Computed values

low-density amorphous InGaZnO4 (5.53 g/cm³), O atom (bonded to 2 In and 2 Zn; 3.65 Å from the defect) at an O vacancy holding two H (charge 0; as two H on metals; the missing O was bonded to 3 In and 1 Ga; nearest metals Ga at 1.9 Å, In at 2.3 Å, In at 2.4 Å, In at 2.8 Å and In at 3.6 Å)
functional: r²SCAN
remark: not checked against measurements; a learned potential made the glass; includes a lasting rearrangement of the glass; with the core hole its sign may differ
O 1s binding energy shift in the initial-state approximation, relative to the O mean in the pristine film: -0.38 eV
initial-state O 1s core-level shift (CLS) from the same atom's binding energy in the pristine structure: -0.27 eV

amorphous indium gallium zinc oxide with an atomic ratio of In:Ga:Zn = 4:2:3, O atom (bonded to 1 In and 2 Ga; 2.95 Å from the defect) at interstitial H (charge -1; as H on metal; nearest metals In at 2.0 Å, In at 2.0 Å, In at 2.3 Å, Zn at 3.0 Å and Zn at 3.0 Å)
functional: r²SCAN
remark: not checked against measurements; a learned potential made the glass; usually not the lowest form at this charge; includes a lasting rearrangement of the glass; without the cell's charged background, about 0.2 eV higher per unit of positive charge; with the core hole its sign may differ
O 1s binding energy shift in the initial-state approximation, relative to the O mean in the pristine film: 0.19 eV
initial-state O 1s core-level shift (CLS) from the same atom's binding energy in the pristine structure: -0.14 eV

amorphous oxide of In and Ga in the atomic ratio 3:1, O atom (bonded to 2 In and 1 Ga; 2.93 Å from the defect) at an O vacancy holding one H (charge -1; as H on metal; the missing O was bonded to 2 In and 2 Ga; nearest metals Ga at 2.0 Å, In at 2.2 Å, In at 2.4 Å, Ga at 2.5 Å and Ga at 3.3 Å)
functional: r²SCAN
remark: not checked against measurements; a learned potential made the glass; it may ionize in a larger cell; metals trap two of the electrons, and in HSE06 such forms are almost never as stable as charge +1; includes a lasting rearrangement of the glass; without the cell's charged background, about 0.2 eV higher per unit of positive charge; with the core hole its sign may differ
O 1s binding energy shift in the initial-state approximation, relative to the O mean in the pristine film: -0.11 eV
initial-state O 1s core-level shift (CLS) from the same atom's binding energy in the pristine structure: 0.06 eV

amorphous In2O3, O atom (bonded to 4 In; 3.79 Å from the defect) at an O vacancy holding one H (charge +1; as H on metal; the missing O was bonded to 4 In; nearest metals In at 1.8 Å, In at 2.6 Å, In at 2.6 Å, In at 3.6 Å and In at 3.6 Å)
functional: r²SCAN
remark: not checked against measurements; a learned potential made the glass; includes a lasting rearrangement of the glass; without the cell's charged background, about 0.2 eV higher per unit of positive charge; with the core hole its sign may differ
O 1s binding energy shift in the initial-state approximation, relative to the O mean in the pristine film: 0.05 eV
initial-state O 1s core-level shift (CLS) from the same atom's binding energy in the pristine structure: -0.02 eV